Simulation summary

| Formula | Symmetry | Method | Surface energy [J m⁻²] |
|---|---|---|---|
| trigonal Ni1 Te2 V1 (10-12) surface | P-3m1, no. 164 | r2SCAN meta-GGA | 0.52 |
| triclinic Hf1 Na2 O7 Si2 (110) surface | P-1, no. 2 | r2SCAN meta-GGA | 1.09 |
| orthorhombic Al2 As6 Ca5 (110) surface | Pbam, no. 55 | r2SCAN+rVV10 | 0.88 |
| cubic Pd1 Sc4 Zn3 (110) surface | Im-3m, no. 229 | r2SCAN meta-GGA | 1.41 |